{"compound": "diamond cubic Si", "space_group": "Fd-3m", "system": "Sb on Si's site next to interstitial Si, charge 0, spin 1/2, about Cs symmetry, nucleus: Si with 4 Si at 2.33 to 2.36 Å, 5.25 Å from the atom with the most spin, mean of 2 alike", "method": "DFT-HSE06", "remark": "the isotropic part lacks core polarization", "Si-29 contact hyperfine constant [MHz]": -20.3, "anisotropic ²⁹Si hyperfine constant b (A∥ = a + 2b) [MHz]": -1.56}